Calculated properties

1. methylated amorphous SiO₂ with 2.8 Si-CH₃/nm² and 1.4 OH/nm² (model of SiOCH), MoO2Cl2 adsorbed on a full inhibitor layer of (dimethylamino)trimethylsilane (bound by SiMe3(NMe2) + H* → SiC3H9* + C2H7N; 0.7 per nm²), 1.45 nm² surface unit cell, gas-phase pressure of 10 Pa: transition-state theory on r2SCAN+rVV10 (remark: not checked against measurements; one patch of a glass that a learned potential made; the slab may have a lower form; with estimated vibrations) log10 of the equilibrium fractional coverage by the intact molecule, ignoring reactions (400 °C) -9.8